Calculated properties

Q: What does HSE06 hybrid DFT give for Lu on Hf's site next to interstitial Cu in monoclinic HfO2 in P21/c (charge -1, spin 1/2, about C1 symmetry, nucleus: Hf with 7 O at 2.07 to 2.28 Å and 1 Cu at 2.69 Å, 2.69 Å from the atom with the most spin) (remark: this charge is never the stable one)?
A: The net unpaired spin inside the atomic Voronoi polyhedron is 0.100 electrons, the site-projected net spin of s character (PAW sphere) is 0.001 electrons, the N_p↑ − N_p↓ in the atom's PAW sphere is 0.002 electrons and the N_d↑ − N_d↓ in the atom's PAW sphere is 0.086 electrons.